First-principles data

When BiAsO4 (P21/c) is calculated with DD-RSH-CAM with spin-orbit coupling, the theoretical band gap is 5.33 eV.